Compound & Symmetry & Method & Result \\
\hline
Ba4Sr3MgGe4 & Pm & HSE06 & calculated E_g^dir 0.502 eV \\
Cd2 Mg1 Ni2 O5 & Cm, no. 8 & HSE06 & average volume per atom 12.5 A^3/atom \\